Simulation summary

According to DFT-PBEsol, BeZn2CdTe4 [P-42m] has a hole effective mass (harmonic mean over directions) of 0.222 m_e, a modulus of rigidity (Hill average) of 23.05 GPa, an isotropic Young's modulus in the Voigt–Reuss–Hill (VRH) scheme of 59.94 GPa, an elastic constant C11 of 71.22 GPa and an elastic constant C12 of 40.06 GPa.
At the DFT-PBEsol level, Gd3Rb2TlS6 [C2/m] shows a hole effective mass (harmonic mean over directions) of 1.487 m_e, a modulus of rigidity (Hill average) of 27.52 GPa, an isotropic Young's modulus in the Voigt–Reuss–Hill (VRH) scheme of 68.87 GPa, a maximum phonon frequency at Γ (simulation cell) of 260.8 1/cm, a maximum site-projected spin moment of 6.924 μB and a mixing energy relative to GdTlS2 and GdRbS2 in the R-3m structure of -2.971 meV atom⁻¹.
At the DFT-PBEsol level, ordered Mg0.5Cd0.5Se0.5Te0.5 [R3m] shows a hole effective mass (harmonic mean over directions) of 0.248 m_e, a modulus of rigidity (Hill average) of 13.92 GPa, an isotropic Young's modulus in the Voigt–Reuss–Hill (VRH) scheme of 37.65 GPa, an elastic constant C11 of 67.19 GPa and an elastic constant C12 of 34.03 GPa.
At the DFT-r2SCAN level, TlNbO3 [R3m] shows a hole effective mass (harmonic mean over directions) of 0.531 m_e.